Q: What does r2SCAN+rVV10 with PBEsol's Born charges and ε∞ give for a (001)-oriented SrZrO3/BaZrO3 perovskite superlattice (superlattice of 1 and 1 alternating cation planes, stress-free, P21/m, pseudocubic a ≤ b, clamped single domain at 0 K) (remark: not checked against measurements; its symmetry isn't settled)?
A: The lowest principal static dielectric constant is 33.7, the middle eigenvalue of the static dielectric tensor is 39.2 and the maximum principal static relative permittivity is 47.4.